Simulation summary

sodium orthostannate in I-4, #82 / r2SCAN+rVV10 / formation energy -1.61 eV per atom
ullmannite-type IrSbSe in P213 / r2SCAN / magnetic moment 0.00 μB per atom
Cs₂SnS₂ in C2/m, #12 / r2SCAN / magnetic moment 0.00 μB per atom
Ba₃Rh₅In in P-3m1, #164 / PET-OMAD, quasi-harmonic to first order (on a structure that the potential relaxed and DFT didn't) / mean linear thermal expansion at 300 K by a learned potential 18.0 10⁻⁶/K / mean Grüneisen parameter at 300 K by a learned potential 2.78 / thermal expansion along a at 300 K by a learned potential 18.9 10⁻⁶/K / thermal expansion along b at 300 K by a learned potential 18.9 10⁻⁶/K / thermal expansion along c at 300 K by a learned potential 16.3 10⁻⁶/K
EuAu₂Ge₂ in I4/mmm, #139 / r2SCAN / volume 20.8 Å³ per atom
Cs4RbMnS4 in I222 / PBE / computed band gap 0.25 eV
Na₄P₂S₇ in C2, #5 / r2SCAN+rVV10 / density 1.95 g/cm³ / energy above competing phases 41 meV/atom / cohesive energy 3.44 eV/atom
tungsten(V) oxide in C2/c, #15 / r2SCAN+U / largest atomic moment 0.36 μB / magnetisation 0.00 T / lead of parallel spins over the best other order -11.2 meV per magnetic atom
YbMgSn in P6₃mc, #186 / r2SCAN / formation energy -0.59 eV per atom
Sr2LuNbO6 in I4/m / GW (G0W0@r2SCAN) / computed band gap 5.23 eV
TlAuS₂ in P4/mbm, #127 / a learned potential, harmonic, on a structure that the potential relaxed and DFT didn't / lowest optical phonon at Γ (negative if imaginary) by a learned potential -16 cm⁻¹ / highest phonon at Γ without the LO shift by a learned potential 337 cm⁻¹ / lowest phonon among the waves that double the cell (negative if imaginary) by a learned potential -11 cm⁻¹ / most imaginary phonon (negative, or 0 if there is none) by a learned potential -16 cm⁻¹ / top of the phonon spectrum by a learned potential 367 cm⁻¹
H₂SiO₂ in Im-3, #204 / r2SCAN / volume 11.9 Å³ per atom